DFT results

| compound | space group | case | theory | remark | net spin on the atom (in its Voronoi cell) [electrons] | net s spin on the atom (in its PAW sphere) [electrons] | net p spin on the atom (in its PAW sphere) [electrons] | net d spin on the atom (in its PAW sphere) [electrons] |
|---|---|---|---|---|---|---|---|---|
| monoclinic HfO2 | P21/c | complex of carbon on the oxygen site and magnesium on the hafnium site, charge -1, spin 1/2, on the O site with 3 Hf at a mean 2.08 Å, about C1 symmetry, nucleus: Hf with 6 O at 1.98 to 2.32 Å and 1 C at 2.47 Å, 2.47 Å from the atom with the most spin | HSE06 | this charge is never the stable one | 0.056 | 0.002 | 0.002 | 0.046 |